Simulation summary

According to rev-vdW-DF2, MoOCl₃ (#14) (remark: has imaginary modes; open d shells are described poorly without a U) has a shortest Cl-Cl distance of 3.247 Å, a shortest Cl-Mo distance of 2.285 Å, a shortest Cl-O distance of 3.120 Å, a shortest Mo-O distance of 1.661 Å and a shortest O-O distance of 3.183 Å.

At the PBEsol level, the band of the scissor of SiH2 bonded to two Si (2 modes per cell) at the reacting site before the step H* + H* → H2(g) (with one atom from each of two neighbouring top atoms that aren't dimerised (SiH-H and SiH-H); each site atom also has an outer H) on H-covered Si(001)-2×1 (2.4 nm² cell) (remark: not checked against measurements; rough, from few k-points) shows an infrared intensity (per cell, summed over both in-plane directions) of 21 km/mol.

At the r2SCAN on r2SCAN+rVV10 geometries level, a C atom (bonded to N and 3 C) of intact adsorbed tBuNH2 on Ru(0001), with a quarter layer of O in hcp hollows (2×2) (coverage 0.99 per nm²) (remark: the hole is probably overscreened in this small cell) shows a Bader charge of C (with the core hole, counting its charge) of -0.71 e and an adsorbate's gain of Bader electrons with the core hole (which overstates the charge transfer) of 0.32.

At the r2SCAN level, an O atom (bonded to 2 In and 2 Zn at 1.90 to 2.25 Å) in non-crystalline In–Ga–Zn oxide with [In]:[Ga]:[Zn] = 2:1:1 (defect-free, melt-quenched sample 7) (remark: such values missed their lab check; a learned potential made the glass; the sign means little, as η is near 1) shows a quadrupole coupling C_Q of ¹⁷O of 1.39 MHz and a field-gradient asymmetry η of 0.97.

According to CCSD(T)//ωB97X-D3(BJ), the CO⁺ + Ir(NH₃) + 2e⁻ fragmentation channel of gas-phase Ir(CO)(NH₃) under electron impact (remark: not checked against measurements) has a thermochemical threshold energy at 0 K of 17.43 eV.

At the r2SCAN+rVV10 level, the reaction B-N + H2 → B-H + H-N of one molecule with one B-N bond in non-crystalline SiBCN with 8 atom % H (represented by Si₂₈B₂₄N₅₄C₈H₁₀) (at one 1.46 Å bond picked for a low transition state, with the attacked B bonded to 1 N and 2 C, and the leaving N to 1 B and 2 Si at angles of 98° and 130° to the bond, in the product) (remark: the glass is a bond-switching model; the attacked bond doesn't fully break) shows a distance from the attacked B to the leaving N of 1.62 Å, a distance from the attacked B to the molecule's attacking H of 1.20 Å, a distance from the molecule's attacking H to the transferred H of 2.43 Å and a distance from the leaving N to the transferred H of 1.03 Å.

At the scalar-relativistic CCSD(T) level, an isolated pair of neutral N and P atoms (lowest electronic state found, classical scattering by the repulsive part of the potential, by centre-of-mass energy) (remark: not checked against measurements) shows a momentum-transfer cross section (at 100 eV) of 2.01 Å², a momentum-transfer cross section (at 300 eV) of 1.04 Å², a momentum-transfer cross section (at 1000 eV) of 0.429 Å² and a momentum-transfer cross section (at 3000 eV) of 0.165 Å².

According to r2SCAN+rVV10, the reaction PtCl2(NH3)2* → PtCl2(NH3)2(g) at the added Pt atom (originally bonded to 3 Pt) on Pt(111) with an adatom (1.67 nm² cell) (remark: not checked against measurements; a state may be metastable; its electronic state is in doubt; r2SCAN+rVV10's magnetism here may be an artefact) has a desorption energy of the etch product of 2.55 eV.

At the r2SCAN ΔSCF on r2SCAN+rVV10 geometries level, an F atom (in C4F5; bonded to C, and to Ti of the surface) of reacted hexafluorobutadiene (split into C4F5 (on Ti) and F (on Ti)) on clean (100)-oriented TiN surface (coverage = 0.86/nm2) (remark: its lab check passed, but had no case like this; other products may be lower) shows a core-level F 1s binding energy (from the Fermi level, calibrated to one measured line) of 687.57 eV.

According to HSE06 on r2SCAN+rVV10 geometries, rock salt Al0.75Sc0.25N with Ca on 2.08% of the cation sites and Hf on 2.08% of the cation sites (stress-free, one quasi-random Al34Sc12HfCaN48 cell) (remark: not checked against measurements) has a highest filled level relative to the wurtzite phase's (aligned at the anions) of 1.09 eV and a lowest empty level relative to the wurtzite phase's (aligned at the anions) of -0.98 eV.

According to ωB97X-D3(BJ), the reaction HfCl₄(g) + SiH₄(g) → Hf(SiH₃)Cl₃(g) + HCl(g) has a Hf-Cl distance (reacting bond in the first reactant) of 2.31 Å, a Hf-Cl Mayer bond order (reacting bond in the first reactant) of 1.17, a Hirshfeld charge on the Hf in the first reactant of 0.66 e, a H-Si distance (reacting bond in the second reactant) of 1.48 Å and a H-Si Mayer bond order (reacting bond in the second reactant) of 0.96.

According to PBE0-D3(BJ)//ωB97X-D3(BJ), gaseous InMe2(Me-amd) (name: (N,N'-dimethylacetamidinato)dimethylindium) (remark: not checked against measurements; the ion is at best metastable) has an adiabatic electron affinity (the anion is rearranged) of -0.35 eV and an anion vertical detachment energy (the anion is rearranged) of 1.75 eV.

At the PBEsol level, an epitaxial V film lattice-matched in plane to fcc Co(100) (remark: the same calculation in r2SCAN+rVV10 missed its lab check on wetting; the program warned about an electronic state) shows an energy per atom to add monolayer 3 from the unstrained bulk metal of 0.15 eV and a binding energy per atom of the first monolayer against free atoms (positive if bound) of 5.93 eV.

According to r2SCAN with half a core hole, an O atom (neighbours Ga at 1.92 Å (which has 4 O), In at 2.12 Å (5 O), In at 2.15 Å (5 O); 2.53 Å from the defect) at an O vacancy (charge 0; the missing O was bonded to 3 Ga; nearest metals Ga at 1.5 Å, Ga at 1.7 Å, Ga at 2.5 Å, In at 3.0 Å and Ga at 3.3 Å) in amorphous InGaO_x (In/Ga = 1/1) (remark: such values missed their lab check; a learned potential made the glass) has a shift of the onset of the O K-edge absorption (relative to the same atom without the defect) of 0.07 eV and a shift of the centroid of the O K-edge absorption (relative to the same atom without the defect) of -0.06 eV.

According to r2SCAN, diffusion of the S_O-v_O complex in monoclinic HfO₂ (#14) (path: the lowest for long-range travel within one plane, charge +2) (remark: a rival form or path lies close; not checked against measurements) has a lowest principal value of the saddle's elastic dipole less the ground state's orientation average (positive if it expands the crystal) of -0.6 eV, a middle principal value of the saddle's elastic dipole less the ground state's orientation average (positive if it expands the crystal) of 5.0 eV and a highest principal value of the saddle's elastic dipole less the ground state's orientation average (positive if it expands the crystal) of 11.5 eV.

According to harmonic transition-state theory on RPBE//rev-vdW-DF2, Co(CH₂CHCH₂)* dissociation to Co(CH₂CHCH)* + H* on the CoSi(100) surface exposing both Co and Si has a log10 of the forward rate constant in s⁻¹ (200 °C) of 5.9, a log10 of the forward rate constant in s⁻¹ (300 °C) of 7.1, a log10 of the forward rate constant in s⁻¹ (400 °C) of 7.9 and a log10 of the backward rate constant in s⁻¹ (300 °C, per site at unit coverages) of 11.6.

At the a collision-limit estimate on ωB97M(2)//PBE0-D3(BJ) level, the gas-phase reaction ZrCl3I → ZrCl2I + Cl (remark: not checked against measurements) shows a log10 of an upper bound on the high-pressure rate constant in s⁻¹ (200 °C) of -34.8, a log10 of an upper bound on the high-pressure rate constant in s⁻¹ (300 °C) of -25.8 and a log10 of an upper bound on the high-pressure rate constant in s⁻¹ (400 °C) of -19.4.

According to optB88-vdW//rev-vdW-DF2, the reaction CpH* → (Cp)* + H* on Si-terminated MnP-type RhSi(011) (axes b < a < c) (remark: the same calculation in rev-vdW-DF2 missed its lab check) has an activation barrier from the adsorbed reactant of 1.15 eV and an energy of the transition state relative to the gas-phase reactant of -0.60 eV.

According to transition-state theory on optB88-vdW//r2SCAN+rVV10, the reaction Mo(CO)6 → Mo(CO)5* + CO* at a full inhibitor layer of 1-hexyne (bound by BuCCH → C6H9* + ½ H2; 5.4 per nm²), less one molecule per cell, on W (110), bare (cell footprint 1.48 nm², gas pressure set to 10 Pa) (remark: not checked against measurements; a structure isn't fully relaxed; an upper limit; from a constrained structure, not a true saddle; its electronic state is in doubt; other bonds change too; the final products' energy is unknown; the top may be a constrained point on the way into the layer; the true top may be higher; with estimated vibrations) has a log10 of the net rate per site in s⁻¹, ignoring competing reactions (150 °C) of -23.7, a log10 of the net rate per site in s⁻¹, ignoring competing reactions (250 °C) of -19.7 and a log10 of the net rate per site in s⁻¹, ignoring competing reactions (350 °C) of -16.9.

At the a collision-limit estimate on CCSD(T)//PBE0-D3(BJ) level, the gas-phase reaction Ta(CF3)Cl4 → TaCl4 + CF3 (remark: not checked against measurements) shows a log10 of an upper bound on the high-pressure rate constant in s⁻¹ (200 °C) of -3.3, a log10 of an upper bound on the high-pressure rate constant in s⁻¹ (300 °C) of 0.6 and a log10 of an upper bound on the high-pressure rate constant in s⁻¹ (400 °C) of 3.3.

According to PBE0-D3(BJ)//ωB97X-D3(BJ), dissociative electron attachment to gas-phase GaH₂Cl yielding Cl⁻ and GaH₂ (remark: not checked against measurements) has a thermochemical threshold energy at 0 K of 0.99 eV.

According to r2SCAN (VASP), Ga on Si's site at the triple Shockley stacking fault (5,3) on (0001) in SiC (P63mc) (4H polytype, Zhdanov numbers counted towards the Si face, charge -1) (remark: not checked against measurements; uncertain by about 0.01 eV from the potential step across the fault) has a segregation energy (on the site nearest the fault plane, negative if bound, from the bulk's hexagonal site, from the side of the polar fault on which the guest's energy is lower) of 0.139 eV and a segregation energy (on the lowest site near the fault, negative if bound, from the bulk's hexagonal site, from the side of the polar fault on which the guest's energy is lower) of 0.065 eV.

According to HSE06, the N_O-v_O complex in rutile GeO₂ (#136) (charge +2, spin 1/2, about C2v symmetry, nucleus: N with 3 Ge at 1.86 to 2.11 Å, part of the defect and with the most spin) has a net p spin on the atom (in its PAW sphere) of 0.599 electrons.

According to r2SCAN, an O atom (bonded to 1 In, 2 Ga and 1 Zn at 1.85 to 2.33 Å) in non-crystalline In–Ga–Zn oxide with [In]:[Ga]:[Zn] = 1:1:2 (defect-free, melt-quenched sample 3) (remark: such values missed their lab check; a learned potential made the glass) has a quadrupole coupling C_Q of ¹⁷O of 3.35 MHz and a field-gradient asymmetry η of 0.68.

According to LDA on r2SCAN+rVV10 geometries, Mg substituting for Al at the 180° domain wall on (10-10) in wurtzite AlN (inversion domain boundary of zigzag IDB* type, charge state -1, wall area per defect 185 Å², wall advancing as a flat plane) (remark: not checked against measurements; uncorrected for its images' field, which can attract the wall) has a barrier for the wall to step through the defect (easier direction) of 5.431 eV, a barrier for the wall to step through the defect (harder direction) of 5.635 eV, a highest overall climb for the wall to pass the defect (easier direction) of 5.881 eV and a highest overall climb for the wall to pass the defect (harder direction) of 5.881 eV.

According to PBE0-D3(BJ), the gas-phase reaction Ti(NMe2)3(hfac) → Ti(NMe2)3 + hfac (hfac: hexafluoroacetylacetonato) (remark: not checked against measurements) has a bond dissociation enthalpy at 298 K of 452.2 kJ/mol and a reaction entropy at 298 K and 1 bar of 223 J/(mol K).

At the r2SCAN level, an O atom (bonded to 3 In and 1 Ga; 2.85 Å from the defect) at an O vacancy (charge 0; the missing O was bonded to 2 In, 1 Ga and 1 Zn; nearest metals Zn at 1.5 Å, In at 1.9 Å, Ga at 2.5 Å, In at 2.6 Å and Zn at 3.1 Å) in non-crystalline In–Ga–Zn oxide with [In]:[Ga]:[Zn] = 2:1:2 (remark: such values missed their lab check; a learned potential made the glass) shows a quadrupole coupling C_Q of ¹⁷O of -1.68 MHz and a field-gradient asymmetry η of 0.65.

At the r2SCAN+rVV10//rev-vdW-DF2 level, SiCHCH₂(ads) → CH₂CH(ads) + Si(ads) on Al-terminated θ-phase CuAl₂(001) (remark: not checked against measurements) shows a reaction energy (each species adsorbed separately) of -0.97 eV.

At the r2SCAN level, P-for-Ni substitution at the Σ5 (210)[001] STGB of fluorite NiSi₂ (solute on the most highly compressed Ni site, 1.30 nm² of boundary per solute atom) (remark: not checked against measurements; a lower, rearranged form isn't counted) shows a segregation energy from a substitutional site in bulk NiSi2 (negative if bound) of -0.43 eV.

At the transition-state theory on ωB97M-V//r2SCAN+rVV10 with a CCSD(T) cluster correction level, the ligand transfer F* + Zn(CH3)2 → CH3* + ZnF(CH3), which hands CH3 to a top Si atom (originally bonded to 3 O and 1 F) on alpha-cristobalite SiO₂ (101) surface bearing 4.9 F per square nanometre (cell area 1.63 nm²) (remark: r2SCAN+rVV10 missed its lab check on barriers) shows a log10 of the rate of crossing the barrier in s⁻¹ (from the gas at 1 Torr, per free site, 150 °C) of -10.7, a log10 of the rate of crossing the barrier in s⁻¹ (from the gas at 1 Torr, per free site, 250 °C) of -8.5, a log10 of the rate of crossing the barrier in s⁻¹ (from the gas at 1 Torr, per free site, 350 °C) of -6.9, a log10 of the rate constant of crossing the barrier in s⁻¹ (from the adsorbed state, 150 °C) of -3.6, a log10 of the rate constant of crossing the barrier in s⁻¹ (from the adsorbed state, 250 °C) of -0.7 and a log10 of the rate constant of crossing the barrier in s⁻¹ (from the adsorbed state, 350 °C) of 1.3.

According to LAK ΔSCF on r2SCAN geometries, an In atom (with a share of the trapped electrons; neighbours O at 2.08, 2.09, 2.14 and 2.14 Å; H at 1.98 Å; nearest metal Zn at 3.11 Å; 1.98 Å from the defect) at an O vacancy holding one H (charge -1; as H on metal; the missing O was bonded to 3 In and 1 Zn; nearest metals In at 1.7 Å, In at 2.1 Å, In at 2.5 Å, In at 2.7 Å and Zn at 3.7 Å) in non-crystalline In–Ga–Zn oxide with [In]:[Ga]:[Zn] = 3:1:2 (remark: not checked against measurements; a learned potential made the glass; it may ionize in a larger cell; metals trap two of the electrons, and in HSE06 such forms are almost never as stable as charge +1; without the cell's charged background, about 0.2 eV higher per unit of positive charge) has a core-level In 3d binding-energy shift (relative to its element's mean in the defect-free film) of -0.46 eV.

At the r2SCAN-D4//ωB97X-D3(BJ) level, the F⁻ + Ir(CO)₂⁺ ion-pair channel of gas-phase IrF(CO)₂ under electron impact (remark: not checked against measurements; a ground state's spin is unsure) shows a thermochemical threshold energy at 0 K of 10.21 eV.